## InAs (indium arsenide) (No. 205), (001) surface plane, 3.8 Å thin film
GGA-PBEsol results
calculated minimum vertical band gap: 1.849 eV
observed: bulk InAs (zinc blende, F-43m): band gap 0.36 eV